Computed values

CF4 adsorbed on Pt(111); rev-vdW-DF2; longest F-C bond length within the adsorbate 1.34 Å